Calculated properties

With GGA-PBEsol, we obtain for tetragonal Ge2 Pb1 Sn1 [P-4m2] (+1.5% uniaxial strain along [100], other dimensions held) a theoretical E_g of 0.0 eV.
Calculations on SnGe [Pmna] (+0.5% biaxial strain in the (001) plane) with GFN1-xTB (tight binding) yield an elastic strain energy of 0.423 meV per atom and an average in-plane stress (σ_xx + σ_yy)/2 (tensile > 0) of 0.363 GPa.
With LDA, we obtain for rhombohedral N4 Nb1 Ta1 Ti2 [R3m] a density of states within about 0.2 eV of the Fermi energy of 0.429 states/eV per atom.
With GGA-PBE, we obtain for rhombohedral Ag2 Nb1 O6 Ta1 [R-3] a cell volume per atom of 12 Å^3/atom.
With r²SCAN, we obtain for hexagonal Mo1 N2 Ti1 [P-6] (+2% uniaxial strain along [11-20]) (remark: doubtful) a density of states within about 0.4 eV of the Fermi energy of 0.213 states/eV per atom.
With rev-vdW-DF2, we obtain for monoclinic Ge2 S1 Se1 Sn2 Te2 [Pm] (+3% biaxial strain in the (001) plane) (remark: doubtful) an elastic strain energy of 10.75 meV per atom.
Calculations on CuAu-I ordered InGaAs2 [P-4m2] with PBE0 yield a theoretical E_g of 1.0 eV. Experimentally, Ga0.5In0.5As (alloy, F-43m) has a band gap of 0.72 eV (polycrystal, 300 K, direct, n = 5e16 to 2.5e18 cm-3, photoconductivity).
With LDA, we obtain for BaSrZr2O6 [Pmm2] a formation enthalpy of -3.7 eV per atom.